Relaxed structures from a DFT study of MoF6 adsorbed on bare GaAs(110)

They can include metastable forms and reference structures, such as a clean host or a free molecule. Learned potentials proposed many of the starting structures, and made any amorphous part.

A slab (As30F6Ga30Mo), relaxed in r2SCAN+rVV10 with the first 24 atoms held:
67
Lattice="11.9803 0 0 0 11.2952 0 0 0 29" pbc="T T F"
As 1.997 1.584 5
As 5.99 1.583 5.001
As 9.984 1.584 5
As 1.997 7.231 5
As 5.99 7.231 5
As 9.984 7.231 5
Ga 0 0.397 5.671
Ga 3.993 0.396 5.671
Ga 7.987 0.396 5.671
Ga 0 6.044 5.671
Ga 3.993 6.044 5.671
Ga 7.987 6.044 5.671
Ga 1.996 2.787 7.159
Ga 5.99 2.787 7.159
Ga 9.984 2.787 7.159
As 0 4.211 7.239
As 3.993 4.21 7.239
As 7.987 4.21 7.239
Ga 1.997 8.434 7.158
Ga 5.99 8.434 7.159
Ga 9.984 8.434 7.158
As 0 9.858 7.238
As 3.994 9.858 7.238
As 7.987 9.858 7.238
Ga 0 0.003 9.239
Ga 3.985 0.029 9.21
Ga 7.995 0.029 9.209
As 1.991 1.45 9.243
As 5.99 1.454 9.235
As 9.989 1.451 9.244
Ga 3.972 5.632 9.239
Ga 8.008 5.632 9.239
As 5.99 7.036 9.202
As 1.983 7.066 9.232
As 9.997 7.066 9.232
Ga 0 5.606 9.26
Ga 5.99 8.522 11.148
As 3.992 4.208 11.247
As 7.987 4.209 11.247
As 0 9.864 11.233
As 3.98 9.885 11.162
As 8.001 9.886 11.162
Ga 5.99 2.764 11.348
As 0 4.163 11.271
Ga 2 8.447 11.279
Ga 9.98 8.447 11.279
Ga 2.01 2.73 11.38
Ga 9.969 2.731 11.381
Ga -0.001 6.041 12.783
Ga 3.857 6.04 12.813
Ga 8.122 6.041 12.813
Ga 11.979 0.373 12.853
Ga 4.07 0.224 12.95
Ga 7.91 0.225 12.95
As 5.989 7.172 13.22
As 2.038 1.489 13.516
As 9.941 1.491 13.517
As 5.99 1.6 13.477
As 1.946 7.294 13.485
As 10.033 7.295 13.485
F 4.665 9.772 14.209
F 7.312 9.767 14.203
Mo 5.99 8.973 15.438
F 4.53 7.862 15.642
F 7.448 7.862 15.645
F 5.996 10.745 15.945
F 5.988 8.758 17.27

A slab (As30F6Ga30Mo), relaxed in r2SCAN+rVV10 with the first 24 atoms held:
67
Lattice="11.9803 0 0 0 11.2952 0 0 0 29" pbc="T T F"
As 1.997 1.584 5
As 5.99 1.583 5.001
As 9.984 1.584 5
As 1.997 7.231 5
As 5.99 7.231 5
As 9.984 7.231 5
Ga 0 0.397 5.671
Ga 3.993 0.396 5.671
Ga 7.987 0.396 5.671
Ga 0 6.044 5.671
Ga 3.993 6.044 5.671
Ga 7.987 6.044 5.671
Ga 1.996 2.787 7.159
Ga 5.99 2.787 7.159
Ga 9.984 2.787 7.159
As 0 4.211 7.239
As 3.993 4.21 7.239
As 7.987 4.21 7.239
Ga 1.997 8.434 7.158
Ga 5.99 8.434 7.159
Ga 9.984 8.434 7.158
As 0 9.858 7.238
As 3.994 9.858 7.238
As 7.987 9.858 7.238
Ga 3.984 0.025 9.211
Ga 7.996 0.027 9.21
As 1.989 1.449 9.242
As 9.991 1.449 9.242
As 5.99 1.452 9.238
Ga 3.975 5.633 9.238
Ga 8.004 5.633 9.239
As 5.989 7.042 9.202
As 1.984 7.066 9.233
As 9.994 7.066 9.233
Ga 0 11.293 9.24
Ga 11.979 5.61 9.258
As 3.988 4.206 11.245
As 7.99 4.204 11.245
Ga 5.99 8.512 11.162
As 3.978 9.879 11.165
As 8 9.879 11.16
As 11.979 9.858 11.235
Ga 5.989 2.769 11.348
As 11.977 4.177 11.272
Ga 1.999 8.441 11.287
Ga 9.978 8.441 11.286
Ga 2.002 2.739 11.37
Ga 9.974 2.733 11.374
Ga 11.974 0.373 12.848
Ga 0 6.046 12.801
Ga 3.869 6.028 12.821
Ga 8.114 6.026 12.821
Ga 7.923 0.241 12.92
Ga 4.043 0.259 12.909
As 5.993 7.163 13.224
As 2.023 1.508 13.51
As 9.944 1.501 13.514
As 5.986 1.582 13.475
As 1.961 7.289 13.495
As 10.019 7.29 13.496
F 4.774 9.732 14.199
F 7.224 9.738 14.183
Mo 6.001 8.92 15.464
F 7.22 7.569 15.835
F 4.825 7.537 15.855
F 7.176 9.852 16.541
F 4.814 9.814 16.56

A slab (As30F6Ga30Mo), relaxed in r2SCAN+rVV10 with the first 24 atoms held:
67
Lattice="11.9803 0 0 0 11.2952 0 0 0 29" pbc="T T F"
As 1.997 1.584 5
As 5.99 1.583 5.001
As 9.984 1.584 5
As 1.997 7.231 5
As 5.99 7.231 5
As 9.984 7.231 5
Ga 0 0.397 5.671
Ga 3.993 0.396 5.671
Ga 7.987 0.396 5.671
Ga 0 6.044 5.671
Ga 3.993 6.044 5.671
Ga 7.987 6.044 5.671
Ga 1.996 2.787 7.159
Ga 5.99 2.787 7.159
Ga 9.984 2.787 7.159
As 0 4.211 7.239
As 3.993 4.21 7.239
As 7.987 4.21 7.239
Ga 1.997 8.434 7.158
Ga 5.99 8.434 7.159
Ga 9.984 8.434 7.158
As 0 9.858 7.238
As 3.994 9.858 7.238
As 7.987 9.858 7.238
As 1.996 1.432 9.228
As 5.988 1.43 9.231
As 9.983 1.432 9.228
Ga 0.002 5.642 9.237
Ga 3.995 5.645 9.235
Ga 7.986 5.645 9.233
As 1.998 7.081 9.232
As 5.99 7.085 9.234
As 9.985 7.08 9.229
Ga -0.001 11.291 9.231
Ga 3.99 11.288 9.237
Ga 7.987 11.289 9.239
As 0.002 4.197 11.222
As 3.99 4.209 11.223
As 7.989 4.199 11.214
As 3.986 9.862 11.236
As 7.99 9.863 11.239
As 11.979 9.88 11.213
Ga 1.999 2.768 11.312
Ga 5.987 2.78 11.307
Ga 9.987 2.765 11.314
Ga 1.981 8.442 11.306
Ga 5.988 8.443 11.307
Ga 9.992 8.444 11.3
Ga 3.99 0.408 12.807
Ga 8.001 0.403 12.818
Ga 0.003 6.029 12.792
Ga 3.989 6.047 12.787
Ga 7.957 6.034 12.774
Ga 0.006 0.291 12.944
As 9.971 7.2 13.431
As 2.001 1.595 13.463
As 5.994 1.588 13.465
As 9.989 1.596 13.467
As 1.987 7.231 13.462
As 5.982 7.236 13.464
F 0.092 10.245 14.519
F 9.739 9.967 15.488
F 11.548 8.156 16.032
Mo 11.38 9.97 16.324
F 11.298 0.513 16.496
F 1.145 10.034 16.874
F 10.652 9.704 17.975

A slab (As30F6Ga30Mo), relaxed in r2SCAN+rVV10 with the first 24 atoms held:
67
Lattice="11.9803 0 0 0 11.2952 0 0 0 29" pbc="T T F"
As 1.997 1.584 5
As 5.99 1.583 5.001
As 9.984 1.584 5
As 1.997 7.231 5
As 5.99 7.231 5
As 9.984 7.231 5
Ga 0 0.397 5.671
Ga 3.993 0.396 5.671
Ga 7.987 0.396 5.671
Ga 0 6.044 5.671
Ga 3.993 6.044 5.671
Ga 7.987 6.044 5.671
Ga 1.996 2.787 7.159
Ga 5.99 2.787 7.159
Ga 9.984 2.787 7.159
As 0 4.211 7.239
As 3.993 4.21 7.239
As 7.987 4.21 7.239
Ga 1.997 8.434 7.158
Ga 5.99 8.434 7.159
Ga 9.984 8.434 7.158
As 0 9.858 7.238
As 3.994 9.858 7.238
As 7.987 9.858 7.238
As 1.996 1.431 9.23
As 5.99 1.437 9.234
As 9.983 1.433 9.232
Ga 0.001 5.645 9.23
Ga 3.993 5.641 9.239
Ga 7.99 5.641 9.238
As 1.998 7.08 9.228
As 5.992 7.078 9.231
As 9.984 7.08 9.228
Ga 3.994 11.293 9.233
Ga 7.986 11.292 9.234
Ga 11.979 11.289 9.236
As 0.001 4.232 11.21
As 3.99 4.215 11.239
As 7.993 4.215 11.236
As 3.991 9.848 11.216
As 11.978 9.845 11.223
As 7.99 9.857 11.224
Ga 1.987 2.796 11.3
Ga 5.992 2.795 11.307
Ga 9.999 2.794 11.306
Ga 1.994 8.413 11.315
Ga 5.992 8.428 11.308
Ga 9.981 8.415 11.313
Ga 4.021 0.388 12.776
Ga 7.991 0.4 12.787
Ga 11.977 0.383 12.793
Ga 3.979 6.05 12.818
Ga 7.99 6.056 12.807
Ga 11.973 5.938 12.941
As 2.007 1.556 13.433
As 5.998 1.589 13.464
As 9.992 1.585 13.462
As 1.99 7.241 13.467
As 5.986 7.236 13.465
As 9.979 7.242 13.464
F 11.882 4.585 14.506
F 2.218 4.362 15.531
F 0.434 2.522 16.055
Mo 0.559 4.342 16.329
F 0.596 6.184 16.476
F 10.781 4.374 16.839
F 1.252 4.116 18.001

A slab (As30F6Ga30Mo), relaxed in r2SCAN+rVV10 with the first 24 atoms held:
67
Lattice="11.9803 0 0 0 11.2952 0 0 0 29" pbc="T T F"
As 1.997 1.584 5
As 5.99 1.583 5.001
As 9.984 1.584 5
As 1.997 7.231 5
As 5.99 7.231 5
As 9.984 7.231 5
Ga 0 0.397 5.671
Ga 3.993 0.396 5.671
Ga 7.987 0.396 5.671
Ga 0 6.044 5.671
Ga 3.993 6.044 5.671
Ga 7.987 6.044 5.671
Ga 1.996 2.787 7.159
Ga 5.99 2.787 7.159
Ga 9.984 2.787 7.159
As 0 4.211 7.239
As 3.993 4.21 7.239
As 7.987 4.21 7.239
Ga 1.997 8.434 7.158
Ga 5.99 8.434 7.159
Ga 9.984 8.434 7.158
As 0 9.858 7.238
As 3.994 9.858 7.238
As 7.987 9.858 7.238
As 1.996 1.432 9.23
As 5.99 1.437 9.234
As 9.983 1.433 9.232
Ga 0.001 5.644 9.231
Ga 3.993 5.641 9.24
Ga 7.99 5.64 9.238
As 1.998 7.08 9.228
As 5.992 7.077 9.231
As 9.984 7.08 9.228
Ga 3.994 11.293 9.232
Ga 7.986 11.292 9.234
Ga 11.979 11.289 9.236
As 0.002 4.232 11.213
As 3.991 4.216 11.24
As 7.994 4.214 11.237
As 3.992 9.846 11.214
As 11.979 9.845 11.222
As 7.991 9.857 11.223
Ga 1.988 2.796 11.3
Ga 5.992 2.795 11.307
Ga 10 2.794 11.306
Ga 1.994 8.413 11.314
Ga 5.993 8.428 11.307
Ga 9.981 8.415 11.312
Ga 4.023 0.386 12.774
Ga 7.992 0.399 12.787
Ga 11.978 0.382 12.792
Ga 3.979 6.05 12.818
Ga 7.991 6.056 12.807
Ga 11.975 5.939 12.944
As 2.01 1.552 13.431
As 5.999 1.588 13.464
As 9.993 1.583 13.462
As 1.992 7.244 13.467
As 5.987 7.236 13.465
As 9.98 7.243 13.463
F 11.889 4.597 14.518
F 2.24 4.322 15.493
F 0.431 2.509 16.033
Mo 0.597 4.324 16.325
F 0.678 6.162 16.496
F 10.831 4.388 16.871
F 1.321 4.059 17.978

A slab (As30F6Ga30Mo), relaxed in r2SCAN+rVV10 with the first 24 atoms held:
67
Lattice="11.9803 0 0 0 11.2952 0 0 0 29" pbc="T T F"
As 1.997 1.584 5
As 5.99 1.583 5.001
As 9.984 1.584 5
As 1.997 7.231 5
As 5.99 7.231 5
As 9.984 7.231 5
Ga 0 0.397 5.671
Ga 3.993 0.396 5.671
Ga 7.987 0.396 5.671
Ga 0 6.044 5.671
Ga 3.993 6.044 5.671
Ga 7.987 6.044 5.671
Ga 1.996 2.787 7.159
Ga 5.99 2.787 7.159
Ga 9.984 2.787 7.159
As 0 4.211 7.239
As 3.993 4.21 7.239
As 7.987 4.21 7.239
Ga 1.997 8.434 7.158
Ga 5.99 8.434 7.159
Ga 9.984 8.434 7.158
As 0 9.858 7.238
As 3.994 9.858 7.238
As 7.987 9.858 7.238
As 1.995 1.436 9.229
As 5.989 1.432 9.231
As 9.984 1.436 9.228
Ga 0.002 5.637 9.242
Ga 3.994 5.642 9.237
Ga 7.986 5.641 9.236
As 1.997 7.082 9.232
As 5.99 7.085 9.233
As 9.985 7.081 9.229
Ga -0.001 11.291 9.23
Ga 3.989 11.287 9.239
Ga 7.989 11.287 9.241
As 0.001 4.202 11.232
As 3.988 4.206 11.223
As 7.993 4.2 11.218
As 3.986 9.862 11.236
As 7.993 9.863 11.238
As 11.978 9.886 11.205
Ga 1.996 2.76 11.325
Ga 5.989 2.779 11.311
Ga 9.988 2.756 11.327
Ga 1.976 8.441 11.31
Ga 5.99 8.441 11.309
Ga 9.998 8.439 11.306
Ga 3.985 0.408 12.812
Ga 8.007 0.402 12.823
Ga -0.001 6.041 12.802
Ga 3.987 6.047 12.785
Ga 7.975 6.041 12.776
Ga 0.003 0.252 12.989
As 9.974 7.222 13.449
As 1.994 1.585 13.467
As 5.994 1.584 13.462
As 9.993 1.589 13.472
As 1.992 7.236 13.465
As 5.986 7.231 13.459
F 0.067 10.18 14.435
F 9.822 10.05 15.66
F 11.579 8.167 16.182
F 11.516 0.588 16.438
Mo 11.521 10.02 16.364
F 1.344 10.037 16.651
F 10.975 9.886 18.106
